DFT results

HSE06 gives monoclinic LiLa2SbO6 [P21/c, monoclinic] a calculated widest gap near the Fermi level of 5.989 eV and a calculated gap between filled and empty levels of 5.989 eV. r2SCAN gives Ga4Al3InAs6Sb2 [Cm] a hole mass (harmonic mean over directions) of 0.156 m_e and an energy of mixing from Ga2Al2As3Sb and Ga2In2As3Sb in the Cmm2 structure of 6.166 meV/atom. r2SCAN+rVV10 predicts that neutral interstitial platinum in tetragonal La2Pt3NiAl4 [P-4m2, tetragonal] (30 atoms/cell) has a density of states within about 0.4 eV of the Fermi level of 0.624 states/eV per atom. SOGGA predicts that monoclinic Na2CN2(100) [C2/m, monoclinic] (d_slab = 9.5 Å) has an electron affinity of 1.70 eV. EAM (force field) predicts that orthorhombic Ta6Mo5Co [Immm, orthorhombic] has a shear modulus (Hill average) of 75.61 GPa, a Young's modulus (Hill average) of 201.4 GPa, a Poisson's ratio (Hill average) of 0.332, a longitudinal speed of sound in a polycrystal of 4.692 km/s, a transverse speed of sound in a polycrystal of 2.353 km/s and an elastic Debye temperature of 308.9 K. rVV10 predicts that an isolated sheet of monoclinic ZrTiSe4 [C2/m, monoclinic] (2-layer) has a density of states within about 0.2 eV of the Fermi level of 0.185 states/eV per atom. r2SCAN+D3(BJ) predicts that the (11-20) surface of MgTi2C [R-3m] (6.1 Å film) (remark: doubtful: it includes the strain energy of another functional's geometry) has a surface energy of 2.50 J/m². BEEF-vdW gives a substitutional zinc impurity at the lithium site in hexagonal LiMnBO3 [P-6, hexagonal] (substituted fraction x = 1/6) (remark: not the ground state; doubtful: the moment doesn't fit the electron count, so bands are partly filled on this k-mesh) a net spin moment of the cell of 29.5 μB and a largest spin moment on one atom of 4.435 μB. vdW-DF3-opt2 predicts that a neutral Ni-on-Rh antisite (site 2 of 3) in Rh3NiAl6 [P3m1] (30-atom cell) has a density of states within about 0.4 eV of the Fermi level of 0.452 states/eV per atom. HSE06 gives a substitutional scandium impurity at the lead site in β-PbO2 (substituted fraction x = 1/8) a calculated widest gap near the Fermi level of 0.309 eV and a calculated gap between filled and empty levels of 0.309 eV. As measured, undoped PbO2 (β, P42/mnm) has an optical gap of 1.7 eV. r2SCAN predicts that Ni substituting for Pd (4-fold site) in La2Pd3IrSn4 [C222] (1 in 9) has a density of states within about 0.4 eV of the Fermi level of 0.563 states/eV per atom. r2SCAN gives triclinic Sn3SbBi3 [P-1, triclinic] a lattice constant a of 7.059 Å, a lattice constant b of 7.059 Å and a lattice constant c of 9.373 Å. LDA gives TiTa2Ru6Al3 [P-3m1] a density of states within about 0.4 eV of the Fermi level of 0.510 states/eV per atom. r2SCAN+D3(BJ) predicts that a neutral boron interstitial defect in triclinic In3S4 [P-1, triclinic] (In-rich limit, 35-atom supercell) has a formation energy of 1.48 eV. HSE06 predicts that tetragonal Sr2RhAuC [P4/mmm, tetragonal] has a calculated band gap of 0.00 eV. HSE06 predicts that tetragonal ThRh2B2C [I4/mmm, tetragonal] has a density of states within about 0.4 eV of the Fermi level of 0.145 states/eV per atom. PBEsol predicts that the (001) surface of ScNi2Ge3 [I4/mmm] (11.9 Å film) has a work function of 5.03 eV. r2SCAN+D3(BJ) predicts that an isolated sheet of monoclinic Hf4ZrS10 [C2/m, monoclinic] (1-layer) has an ionization potential of 6.71 eV. HSE06 predicts that the (110) surface of FeCoGaSi [F-43m] (3.9 Å film) has a spin polarisation near the Fermi level of 73.81 % and a largest spin moment on one atom of 2.812 μB. HSE12s gives the (100) surface of SrIr2SnSb [P4/nmm] (6.6 Å film) a density of states within about 0.2 eV of the Fermi level of 0.449 states/eV per atom. HSE06 predicts that monoclinic MgBiS2Br(100) [C2/m, monoclinic] (d_slab = 6.3 Å) has a surface energy of 0.36 J/m². r2SCAN gives a neutral Li interstitial in BaZrP2 [R-3m] (28-atom cell, from the pure elements) a formation energy of -0.21 eV. r2SCAN gives trigonal LiLuSTe [P3m1, trigonal] (remark: doubtful) a mean electron effective mass of 0.74 electron masses. PBEsol gives a substitutional zinc impurity at the aluminum site in monoclinic In3GaAl2N6 [C2, monoclinic] (substituted fraction x = 1/8) a calculated widest gap near the Fermi level of 0.841 eV and a calculated gap between filled and empty levels of 0.000 eV.